## M'-yttrium tantalate [No. 13], +1.2% biaxial strain in the (001) plane
DFT-PBEsol results
hole effective mass (harmonic mean over directions): 1.931 m0
strain energy per atom: 2.698 meV atom⁻¹
avg. in-plane stress (+ = tension): 3.115 GPa